Computed values

At the HSE06 hybrid DFT level, the point defect Fe_Si in 4H-silicon carbide (4H polytype, charge +1, spin 3/2, on the hexagonal site of Si, about C3v symmetry, nucleus: C with 4 Si at 1.88 to 1.89 Å, 4.74 Å from the atom with the most spin, mean of 3 alike) (remark: the ground state is unsure) shows a principal ¹³C hyperfine value (smallest in size) of 1.64 MHz, a principal ¹³C hyperfine value (middle in size) of 1.68 MHz, a principal ¹³C hyperfine value (largest in size) of 3.43 MHz and a core-polarization part of the isotropic ¹³C hyperfine coupling of -0.35 MHz.